With vdW-DF, we obtain for Rh4CuNi3Al4 [No. 38] (remark: doubtful: it includes the strain energy of another functional's geometry) an energy of mixing from RhCuAl and RhNiAl in the Fmmm structure of 10.71 meV/atom.